Simulation summary

Crystal	Symmetry	Theory	Remark	Alloy formation enthalpy from the C2 parent compounds CaZrSi₂O₇ and CaZrGe₂O₇ [meV/atom]
CaZrSiGeO₇	P1, triclinic	MACE-MPA-0 (machine-learned potential)	doubtful: the cell and its end members may not have kept one structure	-0.116